Simulation summary

With r²SCAN, we obtain for an O atom (bonded to 1 In, 1 Ga and 1 Zn; 3.63 Å from the defect) at interstitial H (charge -1; as H on metal; nearest metals Zn at 1.7 Å, Ga at 1.8 Å, Zn at 2.7 Å, Ga at 2.9 Å and Zn at 3.0 Å) in a-InGaZnO4 (remark: such values missed their lab check; a learned potential made the glass; usually not the lowest form at this charge; the sign means little, as η is near 1) a quadrupole coupling C_Q of ¹⁷O of 5.41 MHz and a field-gradient asymmetry η of 0.99.